Computed values

With r²SCAN+rVV10, we obtain for the band of the Ru-F stretch of F bonded to Ru and W (mixed with the skeletal bend at W bonded to five F and O; 2 modes per cell) at the reacting site after the step WF6 → WF5* + F* on Ru(0001), with a quarter layer of O in hcp hollows (2×2) (in-plane cell area of 1.0 nm²) (remark: not checked against measurements; the product may have lower forms) an IR intensity per cell from the dynamic dipole normal to the surface of 1.1 km/mol.

Calculations on the band of the Si-O stretch of OH bonded to Si (mixed with the motion of the slab's own bonds; 2 modes per cell) at the reacting site after the step O-H* + SiH2I2 → O-SiH2I* + HI on α-cristobalite SiO2(101) with 4.9 single silanols per nm² (1.6 nm² cell) with PBEsol (remark: not checked against measurements; the product may have lower forms) yield an IR intensity per cell from the dynamic dipole normal to the surface of 63 km/mol.

Calculations on the band of the symmetric C-H stretch of CH3 bonded to N (3 modes per cell) at the reacting site after the step N-H* + Hf(NEtMe)4 → N-Hf(NEtMe)3* + HNEtMe on Si(100)-(2×1), with one NH2 and one H on each dimer, and every NH2 on the same side of the row (1.2 nm² cell) with r²SCAN+rVV10 (remark: not checked against measurements; the product may have lower forms) yield an IR intensity per cell from the dynamic dipole normal to the surface of 98 km/mol.

Calculations on the band of the Mo-Cl stretch of Cl bonded to Mo (mixed with the skeletal bend at Mo bonded to Cl, two O and S; one mode per cell) at the reacting site after the step S-H* + MoO2Cl2 → S-MoO2Cl* + HCl on Ge(100)-(2×1) with coadsorbed SH and H (one pair per dimer, all SH along one edge of the dimer row) (in-plane cell area of 1.3 nm²) with PBEsol (remark: not checked against measurements; the product may have lower forms) yield an IR intensity per cell from the dynamic dipole normal to the surface of 0.1 km/mol.

With r²SCAN+rVV10, we obtain for the band of the antisymmetric B-F stretch of F bonded to B (one mode per cell) at the reacting site before the step F* + BF2* → BF3 (earlier: BF3 dissociates at its bond to F) on clean Ir(111) (in-plane cell area of 1.0 nm²) (remark: not checked against measurements) an IR intensity per cell from the dynamic dipole normal to the surface of 0.0 km/mol.

With r²SCAN+rVV10, we obtain for the band of the symmetric N-C stretch of CH2 bonded to C and N (mixed with the N-Si stretch of SiH2 bonded to N and O; rock of CH3 bonded to C; the lower in wavenumber of 2 such; one mode per cell) at the reacting site before the step O-H* + O-SiH2(NEt2)* → (O)2SiH2* + HNEt2 (earlier: SiH2(NEt2)2 binds at O-H and loses NEt2 as HNEt2) on amorphous InGaZnO<sub>4</sub> surface carrying 6.9 × 10¹⁴ OH/cm² (in-plane cell area of 1.2 nm²) (remark: not checked against measurements; one small patch, and a learned potential made the glass) an IR intensity per cell from the dynamic dipole normal to the surface of 0.5 km/mol.

Calculations on the band of the C-C stretch of CH3 bonded to C (mixed with the skeletal bend at C bonded to three C and Hf; one mode per cell) at the reacting site after the step N-H* + Hf(MeCp)2Me(OMe) → N-Hf(MeCp)2(OMe)* + CH4 on β-Si<sub>3</sub>N<sub>4</sub>(0001) covered with NH<sub>2</sub> (6.0 nm⁻²) and NH (6.0 nm⁻²) (in-plane cell area of 1.5 nm²) with r²SCAN+rVV10 (remark: not checked against measurements; the product may have lower forms) yield an IR intensity per cell from the dynamic dipole normal to the surface of 0.5 km/mol.

With PBEsol, we obtain for the band of the skeletal bend at Mo bonded to Cl and three O (mixed with the skeletal bend at In bonded to six O; In-O stretch of O bonded to In and Mo; 2 modes per cell) at the reacting site after the step O-H* + MoO2Cl2 → O-MoO2Cl* + HCl on hydroxyl-terminated bixbyite In<sub>2</sub>O<sub>3</sub>(111) with 3.4 bridging OH groups per square nanometer (in-plane cell area of 1.8 nm²) (remark: not checked against measurements; noisy force constants; the product may have lower forms; rough, from few k-points) an IR intensity per cell summed over both in-plane directions of 37 km/mol.

Calculations on the band of the Hf-O stretch of O bonded to Hf and Mo (the lower in wavenumber of 2 such; one mode per cell) at the reacting site after the step O-H* + MoO2Cl2 → O-MoO2Cl* + HCl on amorphous HfO<sub>2</sub> surface carrying 6.7 × 10¹⁴ OH/cm² (in-plane cell area of 1.2 nm²) with rev-vdW-DF2 (remark: not checked against measurements; one small patch, and a learned potential made the glass; the product may have lower forms) yield an IR intensity per cell from the dynamic dipole normal to the surface of 42 km/mol.

Calculations on the band of the torsion of CH3 bonded to N (mixed with the skeletal bend at N bonded to two C and In; skeletal bend at In bonded to N and three P; one mode per cell) at the reacting site after the step SiMe3(NMe2) → SiMe3* + NMe2* on clean InP(110) (in-plane cell area of 1.5 nm²) with r²SCAN+rVV10 (remark: not checked against measurements; the product may have lower forms) yield an IR intensity per cell from the dynamic dipole normal to the surface of 2.4 km/mol.

With r²SCAN+rVV10, we obtain for the band of the bend of OH bonded to two Al (the 2nd highest in wavenumber of 4 such; 2 modes per cell) at the reacting site before the step Ru(chd)(CO)3 → Ru(chd)(CO)2* + CO (chd = 1,3-cyclohexadiene) on hydroxylated α-Al<sub>2</sub>O<sub>3</sub>(0001) with a bridging OH density of 15.3 nm⁻² (in-plane cell area of 1.4 nm²) (remark: not checked against measurements) an IR intensity per cell from the dynamic dipole normal to the surface of 16 km/mol.

With r²SCAN+rVV10, we obtain for the band of the antisymmetric N-C stretch of CH bonded to two C and N (mixed with the rock of CH3 bonded to C; C-C stretch of CH3 bonded to C; one mode per cell) at the reacting site after the step SiH3(NiPr2) → SiH3* + NiPr2* on bare Mo(110) (1.1 nm² cell) (remark: not checked against measurements; the product may have lower forms) an IR intensity per cell from the dynamic dipole normal to the surface of 0.0 km/mol.